Simulation summary

Compound  Symmetry  System  Functional  Conduction band minimum below the vacuum level [eV]
Al1 As1 P1 Tl1  P3m1  (11-20) facet, thickness t = 12.3 Å  DFT-PBEsol  4.36
CaBiS2F  P4/nmm  sheet, 1 layer  r²SCAN+D3(BJ)-ATM  4.02
SnGe  P21/m  (010) surface, 6.6 Å film, hydrogen-capped  DFT-r2SCAN  3.72
gallium aluminum nitride (GaAl3N4)  Pmn21  (100) facet, thickness t = 4.7 Å  PBE0@PBE  2.89